First-principles data

* (110) cubic AuCaSnY surface (space group F-43m, #216), 7.8 Å thick layer: r2SCAN+SOC work function φ 3.42 eV
* (10-10) trigonal BiCs2F6 surface (space group P-3m1, #164), 5.6 Å thick layer: r2SCAN work function φ 4.92 eV
* (001) monoclinic Ag2CuIn4 surface (space group C2/m, #12), 5.4 Å thick layer: r2SCAN work function φ 4.22 eV
* (110) tetragonal Al5PdRh4 surface (space group P4/mmm, #123), 6.3 Å thick layer: HSE06 work function φ 4.75 eV
* (11-20) trigonal HfN4Nb2Zr surface (space group P3m1, #156), 6.1 Å thick layer: r2SCAN work function φ 3.86 eV
* (001) cubic AsBiPd surface (space group P213, #198), 6.3 Å thick layer: r2SCAN+SOC work function φ 4.33 eV
* (110) cubic CuMgNiY surface (space group F-43m, #216), 9.2 Å thick layer: HISS+SOC work function φ 2.97 eV
* (110) tetragonal AsGaInSb surface (space group P4mm, #99), 10.8 Å thick layer: r2SCAN+SOC work function φ 4.32 eV
* (100) tetragonal Bi2OSc4 surface (space group I4/mmm, #139), 10.7 Å thick layer: r2SCAN work function φ 3.45 eV
* (110) tetragonal GaNiSc2 surface (space group P4/mmm, #123), 4.5 Å thick layer: r2SCAN work function φ 3.60 eV
* (010) orthorhombic Sn5Sr surface (space group Immm, #71), 10.4 Å thick layer: LDA (remark: doubtful: the k-mesh, or the interpolation on it, may be too coarse) work function φ 3.99 eV
* Fe2Co (space group P-3m1), (10-10) surface, 13.7 Å film: PBEsol work function φ 4.45 eV
* (110) orthorhombic CNTa2 surface (space group Cmc21, #36), 12.4 Å thick layer: mBEEF work function φ 3.00 eV
* SrIr2Si2, (100) film, about 8 Å thick (on the ordered crystal's own axes), with Ru for the outermost Ir: r2SCAN work function φ 3.63 eV
* Ga3Pd, film with its surfaces parallel to the (100) planes, thickness ~8 Å, Cd replacing the outermost Ga atoms: SCAN+rVV10 work function φ 4.37 eV
* (100) tetragonal AsScSr surface (space group P4/nmm, #129), 14.9 Å thick layer: PBEsol work function φ 3.18 eV